DFT results

At the HSE06 level, Al1 F5 Zn1 (space group C2/c) shows a calculated direct gap Eg^dir of 8.09 eV and a calculated band gap including spin-orbit coupling of 8.01 eV.